Computed values

Formula & Space group & System & Theory & Remark & Volume [A^3/atom] \\
\hline
CoK$_{2}$RbF$_{5}$ & P4/mbm, no. 127 & - & PBE+U & - & 19 \\
Ti$_4$Ge$_2$SnPb & #10 & - & r²SCAN & - & 20 \\
C$_{16}$H$_{10}$ZnN$_4$O$_2$ & #2 & -1.2% uniaxial strain along [100] & rVV10 & doubtful: the cell isn't fully relaxed & 10 \\
In$_4$Ga$_2$N$_3$As$_3$ & #115 & - & r²SCAN & - & 20 \\